Computed values

Calculations on an O atom (neighbours Zn at 1.92 Å (which has 3 O), Zn at 1.94 Å (4 O), In at 2.08 Å (5 O); 2.77 Å from the defect) at interstitial H (charge -1; as H on metal; nearest metals Zn at 1.8 Å, In at 1.9 Å, In at 2.8 Å, Ga at 2.8 Å and In at 3.1 Å) in low-density amorphous structure of InGaZnO4 at 5.24 grams per cubic centimetre with DFT (r2SCAN) (remark: not checked against measurements; a learned potential made the glass; usually not the lowest form at this charge; without the cell's charged background, about 0.2 eV higher per unit of positive charge; with the core hole its sign may differ) yield an initial-state O 1s binding-energy shift (relative to its element's mean in the defect-free film) of -0.52 eV and an initial-state O 1s binding-energy shift (relative to the same atom without the defect) of -0.88 eV.